DFT results

OH adsorbed on hydroxylated α-Al2O3(0001), with 15.3 bridging OH per nm², non-dissociative adsorption, θ = 0.73 nm⁻² by r²SCAN+rVV10 (remark: at best metastable, as a reacted form is lower in r2SCAN+rVV10) => shortest H···O hydrogen-bond distance in O-H···O, adsorbate as donor 1.65 angstrom, largest O-H bond length change upon adsorption 0.035 angstrom
SiH3(NiPr2) adsorbed on amorphous InGaZnO4 with 6.9 OH per nm², coverage 0.86 per nm², intact by r²SCAN+rVV10 (remark: one small patch, and a learned potential made the glass; the surface is metastable, as it has a lower form) => shortest H···N hydrogen-bond distance (surface O-H donor) 1.78 angstrom, largest Si-N bond length change upon adsorption 0.046 angstrom, largest C-N bond length change upon adsorption 0.021 angstrom, largest Si-H bond length change upon adsorption -0.011 angstrom
N$_{2}$O on OH-terminated 4H-SiC(0001), all top-layer Si dangling bonds capped by OH, non-dissociative adsorption, θ = 1.02 nm⁻² by r²SCAN+rVV10 (remark: an idealized termination) => shortest donor-H-to-acceptor distance in O-H···O hydrogen bonds from the surface 2.22 angstrom, largest Δd(N-N) on adsorption -0.001 angstrom, largest N-O bond length change upon adsorption 0.001 angstrom
SF$_{4}$ on amorphous SiO$_{2}$ with 4.1 OH/nm², non-dissociative adsorption, θ = 0.69 nm⁻² by r²SCAN+rVV10 (remark: one small patch, and a learned potential made the glass; the surface is metastable, as it has a lower form) => shortest H···F hydrogen-bond distance (surface O-H donor) 1.79 angstrom, largest S-F bond length change upon adsorption 0.085 angstrom